Calculated properties

Within r2SCAN+rVV10, the reaction Sn-O + HCl → Sn-Cl + H-O of one molecule with one Sn-O bond in SnO2 in non-crystalline form (post-reaction structure for one scissile bond (1.92 Å, chosen for a low TS), attacked Sn center bound to 6 O, leaving-group O to 2 Sn at 140° to the scissile bond) (remark: a learned potential made the glass; other bonds change too; the molecule falls apart with no barrier; the attacked bond doesn't fully break) is found to have a Bader charge of the attacked Sn of 2.51 e, a Bader charge of the leaving O of -1.30 e, a Bader charge of the molecule's Cl of -0.56 e and a Bader charge of the transferred H of 0.66 e.